Calculated properties

Ta₂WTe₄S₂ in Cm | SG4 | DOS near E_F (about ±0.4 eV): 0.308 states/eV per atom
Ti2Mo3Si4 in P21/c | HSE12s+SOC | DOS near E_F (about ±0.4 eV): 0.513 states/eV per atom
AlIn₇P₂Sb₆ in Pm | GGA-PBEsol | DOS near E_F (about ±0.4 eV): 0.073 states/eV per atom | mixing energy relative to Al₄PSb₃ and In₄PSb₃ in the R3m structure: 14.79 meV/atom
WTiMo2S8 in Pmm2, neutral Mo interstitial, 24-atom cell | r2SCAN+D3(BJ)-ATM+SOC (remark: doubtful: the cells may differ in a second way, such as a distortion that only some of them made, so their differences needn't come from the stated change) | DOS near E_F (about ±0.4 eV): 0.296 states/eV per atom
K₂CuPbN₆O₁₂ in Fmmm, neutral point defect Cuᵢ, supercell size: 44 atoms | DFT-LDA | DOS near E_F (about ±0.4 eV): 0.165 states/eV per atom | total spin moment per cell: 0.000 μ_B | largest local spin magnetic moment μ_spin: 0.000 μ_B
In3S in R-3m | r2SCAN+rVV10 | DOS near E_F (about ±0.4 eV): 0.341 states/eV per atom
In₄Ga₂P₃Sb₃ in P1, neutral point defect V_Ga (next to 3 P and 1 Sb), supercell size: 36 atoms | r²SCAN | DOS near E_F (about ±0.4 eV): 0.123 states/eV per atom
Mg₅PdIn in P4/mmm, point defect Hg_In, 1/4 substitution | r²SCAN | DOS near E_F (about ±0.4 eV): 0.344 states/eV per atom
Ca₂CuZn₄Si₃ in C222 | BEEF-vdW | DOS near E_F (about ±0.4 eV): 0.284 states/eV per atom
AgCuSn in F4̄3m | HSE | DOS near E_F (about ±0.4 eV): 0.318 states/eV per atom
(112̄0) Sc₂AsTe surface in P6₃/mmc, thickness t = 9.8 Å | GGA-PBEsol | DOS near E_F (about ±0.4 eV): 0.501 states/eV per atom
Mg₅Ag₆Pb in C2/m | HSE | DOS near E_F (about ±0.4 eV): 0.236 states/eV per atom